Computed values

When an N atom (in C16H42N4Zr; bonded to 2 C and Zr; one of 2 alike) of reacted Zr(NEt2)4 (turned into C16H42N4Zr (with H2 from the slab, on O)) on (101) face of alpha-cristobalite SiO2 carrying 4.9 hydroxyls per square nanometre as single silanols (θ = 0.61 nm⁻²) is calculated with r²SCAN+rVV10 (remark: other products may be lower), the N-C bond length (min) is 1.45 Å, the longest N–C bond length is 1.46 Å, the length of the N–Zr bond is 2.02 Å and the vertical offset Δz from the highest non-H atom of the pre-adsorption surface is 2.1 Å.